Calculated properties

* PbBi (C2/m), +1% uniaxial strain along [100], other dimensions held: PET-OMAD-S (machine-learned potential) (remark: doubtful: it relaxed to a cell whose proportions differ from the given one's by over 8%) energy difference ΔE with respect to the unstrained lattice 0.574 meV per atom, axial stress under uniaxial loading (tensile positive) 0.543 GPa
* orthorhombic ordered BaZr0.5Ti0.5O3 (Pmm2), +1% biaxial strain in the (010) plane, other dimensions held: rigid-ion Morse (force field) (remark: doubtful) energy difference ΔE with respect to the unstrained lattice 3.372 meV per atom, average in-plane stress (tensile positive) 3.785 GPa
* rhombohedral ordered ZnS0.6Se0.4 (R3m), -2% uniaxial strain along [1-100]: PET-MAD-S 1.6 (machine-learned potential) energy difference ΔE with respect to the unstrained lattice 2.320 meV per atom, axial stress under uniaxial loading (tensile positive) -1.766 GPa
* baddeleyite-type TaNO, +0.8% biaxial strain in the (010) plane: DFT-LDA energy difference ΔE with respect to the unstrained lattice 2.031 meV per atom, average in-plane stress (tensile positive) 4.179 GPa
* PtHgIn (P3m1), -2.4% biaxial strain in the (0001) plane: r²SCAN (remark: doubtful) energy difference ΔE with respect to the unstrained lattice 9.173 meV per atom
* monoclinic ordered Si2.5Ge0.5N4 (Pm), +1.2% uniaxial strain along [010]: PET-MAD-S 1.6 (machine-learned potential) energy difference ΔE with respect to the unstrained lattice 2.068 meV per atom, axial stress under uniaxial loading (tensile positive) 5.311 GPa
* orthorhombic Ti3N2O3 (Cmc2_1), +2.4% biaxial strain in the (001) plane: PET-OMat-S (machine-learned potential) energy difference ΔE with respect to the unstrained lattice 14.67 meV per atom, average in-plane stress (tensile positive) 8.021 GPa
* NbMoS3Se, sheet, +0.5% biaxial strain in its plane: SevenNet-l3i5 (machine-learned potential) energy difference ΔE with respect to the unstrained lattice 0.615 meV per atom, avg. in-plane σ2D (tension > 0) 0.627 N/m
* trigonal ZrWC (P3m1), -2.25% biaxial strain in the (11-20) plane: CHGNet 0.3.0 (machine-learned potential) energy difference ΔE with respect to the unstrained lattice 11.09 meV per atom, average in-plane stress (tensile positive) -5.694 GPa
* orthorhombic ordered AlP0.25As0.75 (Amm2), -0.8% biaxial strain in the (001) plane: MACE-MPA-0 (machine-learned potential) energy difference ΔE with respect to the unstrained lattice 0.905 meV per atom, average in-plane stress (tensile positive) -0.807 GPa
* rhombohedral ordered Hg0.5Zn0.5S0.5Se0.5 (R3m), +3% biaxial strain in the (0001) plane: DFT-LDA energy difference ΔE with respect to the unstrained lattice 12.48 meV per atom, average in-plane stress (tensile positive) 2.823 GPa
* tetragonal HfTa2NbC4 (I4/mmm), +2.25% biaxial strain in the (110) plane: PET-MAD-S 1.6 (machine-learned potential) energy difference ΔE with respect to the unstrained lattice 17.53 meV per atom, average in-plane stress (tensile positive) 10.67 GPa